Computed values

HSE06 gives oxygen interstitial in a-InGaZnO4 (where the defect of charge 0 is a peroxide species, first O coordinated to Ga at 1.91 Å and In at 2.63 Å, second to In at 2.17 and 2.24 Å) (remark: a learned potential made the glass; not checked against measurements, and a related check on crystals missed; a single hole may be bound too weakly; one site in one model; includes a lasting rearrangement of the glass; a lower form of another sort isn't counted) an effective Hubbard correlation energy U of the defect of -1.18 eV.
HSE06//r2SCAN+rVV10 predicts that the removal of one surface atom as SiF4(g) on rearranged form of amorphous SiO2 with F, after adsorbing 5.5 HF per nm² (1.45 nm² cell) (remark: not checked against measurements; a rebuilt layer, which a real surface needn't reach; an upper bound; one patch of a glass that a learned potential made) has an energy cost of removal at the easiest site found, with any ligands abstracted from the surface of 0.46 eV.